DFT results

Calculations on Rb2As3 (Fddd) (temperature: 300) with Boltzmann equation in PET-MAD, on a structure that the potential relaxed and DFT didn't yield a mean width of the phonons, as a share of their frequency, at 300 K by the Boltzmann equation in a learned potential of 25.59 %. With Boltzmann equation in PET-OMat, on a structure that the potential relaxed and DFT didn't, we obtain for Ni1 O6 Pb2 Te1 (R3, no. 146) (temperature: 300) a mean width of the phonons, as a share of their frequency, at 300 K by the Boltzmann equation in a learned potential of 9.55 %. Calculations on Li6C3Br2 (P21/c) (temperature: 300) with Boltzmann equation in PET-MAD, on a structure that the potential relaxed and DFT didn't yield a mean width of the phonons, as a share of their frequency, at 300 K by the Boltzmann equation in a learned potential of 13.25 %. With Boltzmann equation in PET-OMat, on a structure that the potential relaxed and DFT didn't, we obtain for In1 O18 V7 (P1̄, no. 2) (temperature: 300) a mean width of the phonons, as a share of their frequency, at 300 K by the Boltzmann equation in a learned potential of 9.34 %. With Boltzmann equation in PET-MAD, on a structure that the potential relaxed and DFT didn't, we obtain for thallium arsenic selenide (R3m, no. 160) (temperature: 300) a mean width of the phonons, as a share of their frequency, at 300 K by the Boltzmann equation in a learned potential of 16.11 %. With Boltzmann equation in PET-MAD, on a structure that the potential relaxed and DFT didn't, we obtain for Cr1 Li1 O4 Rb1 (I4̄, no. 82) (temperature: 300) a mean width of the phonons, as a share of their frequency, at 300 K by the Boltzmann equation in a learned potential of 19.79 %. With Boltzmann equation in PET-OMat, on a structure that the potential relaxed and DFT didn't, we obtain for Mo1 Na1 O2 (R3̄m, no. 166) (temperature: 300) a mean width of the phonons, as a share of their frequency, at 300 K by the Boltzmann equation in a learned potential of 1.66 %, a share of the lattice thermal conductivity that is tunnelling between modes at 300 K by the Boltzmann equation in a learned potential of 1.20 %, a share of the heat-carrying phonons' scattering that is by four-phonon collisions at 300 K by the Boltzmann equation in a learned potential of 15.7 % and a free path beyond which half of the heat is carried at 300 K by the Boltzmann equation in a learned potential of 25.5 nm. With Boltzmann equation in PET-MAD, on a structure that the potential relaxed and DFT didn't, we obtain for Br3 H2 N1 Zn2 (C2, no. 5) (temperature: 300) a mean width of the phonons, as a share of their frequency, at 300 K by the Boltzmann equation in a learned potential of 15.10 %. With Boltzmann equation in PET-OMat, on a structure that the potential relaxed and DFT didn't, we obtain for Al1 K6 O6 V1 (Cm, no. 8) (temperature: 300) a mean width of the phonons, as a share of their frequency, at 300 K by the Boltzmann equation in a learned potential of 8.90 %. With Boltzmann equation in PET-MAD, on a structure that the potential relaxed and DFT didn't, we obtain for KVO3 (Pbcm) (temperature: 300) a mean width of the phonons, as a share of their frequency, at 300 K by the Boltzmann equation in a learned potential of 8.75 %. With Boltzmann equation in PET-OMat, on a structure that the potential relaxed and DFT didn't, we obtain for trirutile Ta₂VO₆ (temperature: 300, grain: 50) a mean width of the phonons, as a share of their frequency, at 300 K by the Boltzmann equation in a learned potential of 2.48 %, a share of the lattice thermal conductivity that is tunnelling between modes at 300 K by the Boltzmann equation in a learned potential of 5.98 %, a share of the heat-carrying phonons' scattering that is by four-phonon collisions at 300 K by the Boltzmann equation in a learned potential of 11.0 % and a free path beyond which half of the heat is carried at 300 K by the Boltzmann equation in a learned potential of 29.7 nm. Calculations on FeThTe (F-43m) (temperature: 300) with Boltzmann equation in PET-OMat, on a structure that the potential relaxed and DFT didn't yield a mean width of the phonons, as a share of their frequency, at 300 K by the Boltzmann equation in a learned potential of 31.92 %.